{"formula": "β-Si₃N₄(0001) slab with 6.0 NH₂ and 6.0 NH surface sites per nm²", "case": "reaction Al-N-H* + Ti(NMe2)4 → Al-N-Ti(NMe2)3* + HNMe2 (next cycle's ligand exchange; following N-H* + AlMe3 → N-AlMe2* + CH4 and then N-AlMe2* + NH3 → N-AlMe(NH2)* + CH4 and then N-AlMe(NH2)* + NH3 → N-Al(NH2)2* + CH4; the grafted Al is bonded to one N and two NH2 of the surface), cell area 1.50 nm²", "xc": "r2SCAN+rVV10", "TS bond length of the new H-N bond [Å]": 1.33, "TS bond length of the new Ti-N bond [Å]": 2.17, "saddle-point distance R(N···H) of the bond broken in the reaction [Å]": 1.27, "saddle-point distance R(Ti···N) of the bond broken in the reaction [Å]": 2.42, "lower limit of the transition-state imaginary vibrational frequency [cm-1]": 1084}